Computed values

We ran DFT (r2SCAN) on Mo3Ta4Ti4 (C2/m, #12) and found that its volume is 16.9 Å³ per atom.
We ran r2SCAN+rVV10 on Cs3Li2CeCl9 (P-3m1) and found that its volume is 28.5 Å³ per atom.
When Ca3Tl2F8 (C2/m, #12) is calculated with r2SCAN+rVV10, the volume is 19.4 Å³ per atom.
When Co4Mg3Si4 (I-43m, #217) is calculated with DFT (r2SCAN), the volume is 14.6 Å³ per atom.
We ran DFT (r2SCAN) on Na6CdF8 (Fm-3m) and found that its volume is 13.4 Å³ per atom.
When BaAu5In2 (Immm) is calculated with DFT (r2SCAN), the volume is 23.5 Å³ per atom.
When Cu2NiAsS4 (I-42m) is calculated with DFT (r2SCAN), the volume is 18.0 Å³ per atom.
When Zn4Ti3 (P6_3/m, #176) is calculated with DFT (r2SCAN), the volume is 15.4 Å³ per atom.